DFT results

compound  symmetry  functional  calculated VBM–CBM gap [eV]
rhombohedral LuMoC₂  R3̄m  r²SCAN  0.00